First-principles data

compound  symmetry  theory  net spin moment [Bohr magnetons per atom]
Li(O₂)₄  P2/m, #10  r²SCAN+rVV10  0.0